{"compound": "Mo", "system": "lattice vacancy adjacent to substitutional Ta, ground-state configuration along the migration path", "method": "RPBE", "remark": "a rival form or path lies close; the same calculation in PBEsol missed its lab check", "V_rel [Å3]": -3.4}
{"compound": "single Au atom on suspended single-layer 1H-TaS2 with one V_S in the top face", "method": "r2SCAN+rVV10 on rev-vdW-DF2 geometries", "remark": "this method missed its lab check; noisy, as this method makes the sheet falsely magnetic", "E_sheet + E_free atom − E_sheet+atom at the most stable site [eV]": 3.89, "transition-state energy for penetration relative to the free atom [eV]": 0.44, "lowest-energy-site energy with respect to an adatom on the pristine monolayer [eV]": -2.18, "energy of the penetration transition state referenced to the adatom on the pristine sheet [eV]": 2.15}